DFT results

compound & symmetry & method & cell volume per atom [Å3/atom] \\
\hline
monoclinic Ba-Au-Ga compound Ba$_3$Au$_4$Ga$_2$ & C2/m & r2SCAN & 28.3 \\